DFT results

When BiZn2Ta3O12 (P-421m) is calculated with r2SCAN, the V/N is 11.8 Å³ per atom.
When the (0001) surface of Ag4Cd2Al3 (R3m) is calculated with PBEsol, the work function φ is 4.37 eV.
We ran r2SCAN on trigonal AlSiCN (P3m1, no. 156) and found that its ion-clamped dielectric constant (r²SCAN) is 5.35.
We ran r2SCAN on trigonal Ca4YSb3 (P-31m, no. 162) and found that its maximum local moment m_max is 0.10 μB, its μ_0M_s is 0.00 T, its magnitude of the spin polarization at the Fermi level is 0.00 % and its FM stabilisation energy against the most favourable competing order is -31 meV per magnetic atom.
When CuGeAsTe (C2/m) is calculated with r2SCAN, the V/N is 24.6 Å³ per atom.
When monoclinic Rb8OsMo7Sb8O48 (Cm, no. 8) is calculated with HSEsol (remark: the magnetic order is undecided), the magnetic moment is 0.03 μB per atom.
When tetragonal CsIr2Al9 (P4/mbm, no. 127) is calculated with r2SCAN, the magnetic moment is 0.00 μB per atom.
We ran HSE06 on monoclinic Li2Sr(O2)2 (C2/m, no. 12) and found that its magnetic moment is 0.00 μB per atom.
We ran r2SCAN on a neutral Ca vacancy in Ca2AuAs2 (P-6m2) (Ca-rich) and found that its ΔEf is 0.41 eV.
When the (110) surface of cubic Mn5Co24 (I-43m, no. 217) is calculated with r2SCAN, the adsorption energy of H2O calculated with the r²SCAN functional is -0.68 eV, the adsorption energy of NH3 calculated with the r²SCAN functional is -0.96 eV and the r2SCAN adsorption energy difference (H2O minus NH3) is 0.28 eV.
When the (001) surface of PbLaS (Pmmn) is calculated with r²SCAN+rVV10 (remark: perhaps lowered by a distortion), the specific surface energy is 0.79 J m⁻².
When orthorhombic Al4CO4 (Cmc21, no. 36) is calculated with r2SCAN, the computed band-gap energy is 3.92 eV.
When tetragonal Ca2CdSnTe4 (P4/mmm, no. 123) is calculated with r²SCAN+rVV10, the ρ is 5.51 g/cm^3, the ΔE vs. competing phases is 53 meV atom⁻¹, the atomization energy per atom is 3.50 eV/atom and the density of states at the Fermi level is 0.07 per eV per atom.
We ran rev-vdW-DF2 on orthorhombic InAsSe3 (Cmc21, no. 36) and found that its V/N is 24.9 Å³ per atom.
When triclinic MgZn3AlAsS4 (P1, no. 1) is calculated with HSE06, the computed lowest direct bandgap is 3.15 eV.
When tetragonal LaGaSi (I41md, no. 109) is calculated with r²SCAN+rVV10, the ρ is 5.90 g/cm^3, the ΔE vs. competing phases is -16 meV atom⁻¹, the atomization energy per atom is 4.85 eV/atom and the density of states at the Fermi level is 0.25 per eV per atom.